Simulation summary

Within r²SCAN molecular dynamics, the recoil ejection of N from the surface of free monolayer of h-BN (kick along the outward normal to the N atom, which has 3 N-B bonds to the surface and is outermost, 4.06 nm² cell at 0 K, one trajectory after a recoil of 20.66 eV) is found to have a rise of the N (at 40.11 fs) of 3.54 Å and a rise of the N (at 51.81 fs) of 4.07 Å.